Simulation summary

[SevenNet-l3i5 (machine-learned potential)] Pb₂ZrSnO₆ (Pm), +1.5% biaxial strain in the (001) plane, other dimensions held: E_strain = 5.343 meV per atom, ⟨σ∥⟩ (tension positive) = 3.696 GPa
[PBEsol] TiNb₁₁ (Cmmm), -3% uniaxial strain along [100] (remark: doubtful: the k-mesh, or the interpolation on it, may be too coarse): E_strain = 2.738 meV per atom, longitudinal stress in uniaxial tension (+) or compression (−) = -0.989 GPa
[r2SCAN] Al4BP5 (R3m): electron effective mass = 0.21 mₑ
[AM05] MgMnBr6 (P312): maximum atom-resolved spin moment = 2.919 Bohr magnetons